Simulation summary

When gaseous Ir(CNMe)⁻ (singlet, anion of: (methyl isocyanide)iridium) is calculated with r2SCAN-D4//ωB97X-D3(BJ), the singlet–triplet electronic energy gap (ET − ES) is 0.61 eV. When the tetragonal (P42/nmc) phase of Hf0.5Zr0.5O2 doped with Ca on 6.25% of cation sites, with 3.12% of the O sites vacant for charge compensation (clamped to the polar phase's (001) plane at +2% biaxial strain, in its own lowest orientation, one quasi-random Hf15Zr15Ca2O62 cell) is calculated with r2SCAN+rVV10 (remark: not checked against measurements; the tetragonal cell is distorted, and is tetragonal only on average), the ε∞ (mean) is 4.73. When the aqueous conversion of [Co(C2H4NO2)2(H2O)2] (octahedral, quartet, ligand bound by 2 amine N and 2 carboxyl O) to [Co(C2H4NO2)2(H2O)3] (octahedral, quartet, ligand bound by 2 amine N and 1 carboxyl O) (balanced by liquid water; ligand, in any protonation state: glycinate) is calculated with LC-ωPBE-D3(BJ)/SMD//B3LYP-D4 with no outer waters (remark: not checked against measurements), the standard-state Gibbs free energy change (25 °C) is 31.9 kJ mol⁻¹. When the gas-phase reaction CH3CH2OH + Si(OH)(OSiH3)3 → H2O + Si(OSiH3)3(OCH2CH3) (second reactant: a molecular model of a lone silanol; surface modeled: silica) is calculated with ωB97X-D3(BJ), the 298 K reaction entropy at 1 bar is -36.2 J/(mol K) and the ZPE correction to ΔH_rxn is -3.1 kJ mol⁻¹.